Calculated properties

* CaLa2CoO6 (calcium lanthanum cobalt oxide) in #148: r2SCAN+U volume 12.8 Å³ per atom
* intermetallic HgTl2In in #65: r2SCAN meta-GGA volume 28.4 Å³ per atom